At the r²SCAN level, TaMo4 (I4/mmm) shows a lattice constant a of 3.173 Å, a unit-cell edge length c of 15.96 Å, a crystallographic density Dx of 11.68 g/cm3 and an average nearest-neighbor distance of 2.730 Å.
According to r²SCAN, InGa5BAs7 (R3m) (under uniaxial strain of -1.5% in the [0001] direction) has an average volume per atom of 22 Å^3/atom.
At the OFR2 level, HfNb3C4 (Pm-3m) shows an average volume per atom of 11 Å^3/atom.
According to HSE, Al4SiC4 (P63mc) (remark: without LO-TO splitting) has a maximum zone-center phonon frequency (no LO-TO splitting) of 928 cm^-1.
At the MACE-MPA-0 (machine-learned potential) level, Ti2TaC2 (C2/c) shows an average volume per atom of 12 Å^3/atom.
According to MS2, SiGe (Pmma) has a calculated direct gap Eg,dir of 0.949 eV.
At the GGA-PBEsol level, CsZnSb (P-6m2) shows a bulk modulus B of 27 GPa.
According to DD-r2SCANH, MgPb2Br5Cl (Cm) has a calculated direct gap Eg,dir of 5.204 eV.
At the HSE level, In2BiSbO8 (Immm) shows an average volume per atom of 13 Å^3/atom.
At the SCAN level, rutile VO2 shows a calculated band gap Eg of 0.0 eV. Experimentally, VO2 (phase not stated) has a band gap of 0.6 eV (insulating phase).
At the GGA-PBEsol level, LaNi2As2 (I4/mmm) (remark: without LO-TO splitting) shows a maximum zone-center phonon frequency (no LO-TO splitting) of 247 cm^-1.
At the MACE-MPA-0 (machine-learned potential) level, ordered Rb0.5K0.5PbSb (P4mm) (remark: without LO-TO splitting) shows a maximum zone-center phonon frequency (no LO-TO splitting) of 96 cm^-1.
According to r²SCAN, Mg4AuGa (I422) (on the lattice of Mg4CuGa) has an average nearest-neighbor distance of 2.731 Å and an average of the 10 shortest interatomic distances from the Au site of 2.760 Å.
According to r²SCAN, Li3NbO4 (I4/mmm) ((110) biaxial strain, ε = -1.5%) (remark: without LO-TO splitting) has a maximum zone-center phonon frequency (no LO-TO splitting) of 703 cm^-1.
At the HSE level, Ga3AlSbAs3 (Amm2) shows a calculated band gap Eg of 0.7 eV.
According to LDA, AgAl (Pmmn) has a density of states within about 0.4 eV of the Fermi energy of 0.259 states/eV per atom.